Simulation summary

## HI adsorbate on the (0001) surface of α-quartz SiO₂ with a geminal silanol coverage of 9.7 per nm², coverage 0.70 × 10¹⁴ cm⁻², molecular state
rev-vdW-DF2//r2SCAN+rVV10 results
remark: the same calculation in r2SCAN+rVV10 missed its lab check
electronic adsorption energy ΔE_ads, exothermic negative: -0.20 eV

## BH₃ on mono-Cl-terminated Si(100)-(2×1), both dimer atoms carrying one Cl each, coverage 0.85 × 10¹⁴ cm⁻², molecular state
RPBE-D3//r2SCAN+rVV10 results
remark: not checked against measurements; counts from the monomer, though the vapour can be largely dimers; at best metastable, as a reacted form is lower in r2SCAN+rVV10
electronic adsorption energy ΔE_ads, exothermic negative: -0.15 eV